ordered CaIn0.5Ga0.5N [No. 99]
functional: SG4
reflectance at 589 nm: 29.99 %
refractive index at 589 nm: 2.417
extinction coefficient at 589 nm: 1.461
refractive index at 193 nm: 1.350
extinction coefficient at 193 nm: 1.498

Ba2CdSeO6 [No. 225]
functional: hybrid DFT (HSE06)
reflectance at 589 nm: 14.35 %
refractive index at 589 nm: 2.219
extinction coefficient at 589 nm: 0.023
refractive index at 193 nm: 2.257
extinction coefficient at 193 nm: 0.254

epsilon-Fe2N-type ditungsten carbide, (11-20) biaxial strain, ε = -1%
functional: DFT (PBEsol)
reflectance at 589 nm: 48.48 %
refractive index at 589 nm: 3.321
extinction coefficient at 589 nm: 2.667
refractive index at 193 nm: 2.161
extinction coefficient at 193 nm: 2.142

CuAu-ordered CuInS2 [P-4m2]
functional: DFT (PBEsol)
reflectance at 589 nm: 26.39 %
refractive index at 589 nm: 2.841
extinction coefficient at 589 nm: 0.827
refractive index at 193 nm: 1.812
extinction coefficient at 193 nm: 1.776
expt.: CuInS2 (chalcopyrite, I-42d): refractive index = 2.6

PdPtSi2 [P4mm]
functional: mTASK
reflectance at 589 nm: 45.68 %
refractive index at 589 nm: 3.575
extinction coefficient at 589 nm: 2.323
refractive index at 193 nm: 1.987
extinction coefficient at 193 nm: 1.953

RePd6Au2 [No. 12], (010) biaxial strain, ε = +1%
functional: TPSS
reflectance at 589 nm: 68.91 %
refractive index at 589 nm: 2.830
extinction coefficient at 589 nm: 4.662
refractive index at 193 nm: 1.102
extinction coefficient at 193 nm: 1.624

Mg3YTe4 [No. 65], (001) biaxial strain, ε = +1%
functional: DFT (PBEsol)
reflectance at 589 nm: 25.91 %
refractive index at 589 nm: 3.049
extinction coefficient at 589 nm: 0.255
refractive index at 193 nm: 1.172
extinction coefficient at 193 nm: 2.213

Pt5NiCu4 [No. 123]
functional: DFT (PBEsol)
reflectance at 589 nm: 68.57 %
refractive index at 589 nm: 2.041
extinction coefficient at 589 nm: 4.090
refractive index at 193 nm: 1.431
extinction coefficient at 193 nm: 1.641

ordered Pd2CuIn0.5Ga0.5 [No. 139]
functional: DFT (PBEsol)
reflectance at 589 nm: 62.10 %
refractive index at 589 nm: 2.413
extinction coefficient at 589 nm: 3.717
extinction coefficient at 193 nm: 1.710

Fe6GaGe [No. 187], (0001) biaxial strain, ε∥ = -3%, ε⊥ = 0
functional: DFT (r2SCAN)
reflectance at 589 nm: 59.37 %
refractive index at 589 nm: 3.222
extinction coefficient at 589 nm: 3.728
refractive index at 193 nm: 1.844
extinction coefficient at 193 nm: 1.686

RuAl2 [No. 139], -2% strain applied along the [110] axis
functional: DFT (PBEsol)
reflectance at 589 nm: 44.72 %
refractive index at 589 nm: 4.846
extinction coefficient at 589 nm: 0.944
refractive index at 193 nm: 2.236
extinction coefficient at 193 nm: 2.873

Ba2CuO3 [No. 71], (001) biaxial strain, ε = +2.4%
functional: DFT (r2SCAN)
reflectance at 589 nm: 12.47 %
refractive index at 589 nm: 2.073
extinction coefficient at 589 nm: 0.174
refractive index at 193 nm: 2.085
extinction coefficient at 193 nm: 0.639

PrRhNiSnSb [No. 129]
functional: DFT (PBEsol)
reflectance at 589 nm: 49.57 %
refractive index at 589 nm: 2.734
extinction coefficient at 589 nm: 2.783
refractive index at 193 nm: 1.712
extinction coefficient at 193 nm: 2.185

Mg2InSbO6 [No. 146], +1% strain applied along the [0001] axis
functional: HSE06+BSE
reflectance at 589 nm: 11.19 %
refractive index at 589 nm: 2.005

LaBiAl2O6 [P-3m1]
functional: G0W0+BSE
reflectance at 589 nm: 13.70 %
refractive index at 589 nm: 2.175

Ni2In [Cmcm], +3% uniaxial strain along [100], other dimensions held
functional: DFT (PBEsol)
reflectance at 589 nm: 52.04 %
refractive index at 589 nm: 1.968
extinction coefficient at 589 nm: 2.757
refractive index at 193 nm: 1.146
extinction coefficient at 193 nm: 2.195